Calculated properties

silver plumbite (Ag2PbO2) (C2/c, monoclinic), N-on-O substitution (NO), doped with 12.5% nitrogen
functional: PW91
remark: doubtful: the moment doesn't fit the electron count, so bands are partly filled on this k-mesh
net μ_spin per cell: 0.804 μB
largest on-site spin moment: 0.378 μB

ordered Ge1.5Si1.5N4 (Pm, monoclinic), neutral Ge-site vacancy (VGe) (site 1 of 3), simulation box of 28 atoms
functional: DFT-PBE
net μ_spin per cell: 3.999 μB
largest on-site spin moment: 0.676 μB

GaAlP2 (R3m), Hg substituting for Al (site 2 of 2), 1 in 8
functional: rSCAN
remark: doubtful: the moment doesn't fit the electron count, so bands are partly filled on this k-mesh
net μ_spin per cell: 0.556 μB
largest on-site spin moment: 0.061 μB

In3N2As (P63mc, hexagonal), Si-on-As substitution (SiAs), doped with 16.7% silicon
functional: PBE+D3(BJ)
remark: doubtful
net μ_spin per cell: 0.000 μB
largest on-site spin moment: 0.000 μB

CrCl3 (P3212), neutral Cl vacancy (site 2 of 3), 24-atom cell
functional: DFT (LDA)
net μ_spin per cell: 19 μB
largest on-site spin moment: 3.549 μB

ordered In0.25Ga0.75Te0.25Se0.75 (P3m1, trigonal), neutral Ga-site vacancy (VGa) (next to 1 Ga and 3 Se), biaxially strained by -0.75% in the (0001) plane (ordered-cell indices), supercell of 32 atoms
functional: DFT-PBE
remark: doubtful
net μ_spin per cell: 0.333 μB
largest on-site spin moment: 0.056 μB

ordered W0.5Mo0.5SeTe (P3m1, trigonal), Sb-on-W substitution (SbW) (next to 6 Se), doped with 16.7% antimony
functional: r2SCAN+rVV10
remark: doubtful
net μ_spin per cell: 0.176 μB
largest on-site spin moment: 0.056 μB

AlGa2NP2 (Imm2, orthorhombic), neutral P self-interstitial (P_i), simulation box of 30 atoms
functional: DFT (LDA)
remark: doubtful: the moment doesn't fit the electron count, so bands are partly filled on this k-mesh
net μ_spin per cell: 0.652 μB
largest on-site spin moment: 0.304 μB